Within DFT-PBEsol, Hf substituting for Mo (site 3 of 3) in Ta6WMo5 (C2/m) (1 in 10) is found to have a DOS near EF (about ±0.4 eV) of 0.799 states/eV per atom.